Calculated properties

infinite-layer CaCoO$_{2}$ (P4/mmm) by LDA => electronic DOS in a window of about ±0.2 eV centered on the Fermi energy 0.748 states/eV per atom, average Fermi velocity 2.838 10⁵ m/s, spin polarization near the Fermi level -73.10 %, maximum local spin moment 1.359 Bohr magnetons
delta′-Ti2N (I41/amd) by LDA => electronic DOS in a window of about ±0.2 eV centered on the Fermi energy 0.421 states/eV per atom